Simulation summary

[r²SCANh] monoclinic Mg10Mn3O16 (C2/m): volume = 10 Å3/atom
[r²SCAN+rVV10] rhombohedral SrHf(BO3)2 (R-3): shear modulus = 52 GPa, Young's modulus (Y) = 135 GPa